With r2SCAN+rVV10, we obtain for hexagonal Ge2Sb2Te5 a calculated density of 6.27 g/cm3, a cohesive energy (E_coh) of 2.99 eV atom⁻¹ and a DOS at the Fermi level of 0.06 per eV per atom. In the lab, it shows a density of 6.35 g/cm³ (trigonal, single crystal, X-ray density).
With PBE, we obtain for NaCrTe2 (P-3m1) a calculated density of 5.15 g/cm3, a formation energy ΔE_cp relative to the most competing phases of -23 meV atom⁻¹ and a cohesive energy (E_coh) of 3.02 eV atom⁻¹.
Calculations on orthorhombic KCuThSe3 (Cmcm) with r2SCAN yield a calculated density of 5.67 g/cm3, a formation energy ΔE_cp relative to the most competing phases of -57 meV atom⁻¹ and a cohesive energy (E_coh) of 4.59 eV atom⁻¹.
With r2SCAN+U, we obtain for orthorhombic SrMnO3 (Pnma) a calculated density of 5.01 g/cm3 and a formation energy ΔE_cp relative to the most competing phases of 29 meV atom⁻¹.
Calculations on hexagonal UCuGa (P6_3mc) with r2SCAN yield a calculated density of 10.69 g/cm3, a formation energy ΔE_cp relative to the most competing phases of 50 meV atom⁻¹, a cohesive energy (E_coh) of 4.24 eV atom⁻¹ and a DOS at the Fermi level of 0.19 per eV per atom.
With r2SCAN, we obtain for tetragonal CeCrF6 (I4/m) a calculated density of 3.53 g/cm3, a formation energy ΔE_cp relative to the most competing phases of 64 meV atom⁻¹ and a cohesive energy (E_coh) of 5.29 eV atom⁻¹.
Calculations on rhombohedral MnPdCl6 (R-3) with r2SCAN+U+rVV10 yield a calculated density of 3.61 g/cm3 and a formation energy ΔE_cp relative to the most competing phases of 31 meV atom⁻¹.
With r2SCAN, we obtain for Sr2Ca5N10 (C2/m) a calculated density of 3.38 g/cm3, a formation energy ΔE_cp relative to the most competing phases of 37 meV atom⁻¹, a cohesive energy (E_coh) of 4.33 eV atom⁻¹ and a DOS at the Fermi level of 0.34 per eV per atom.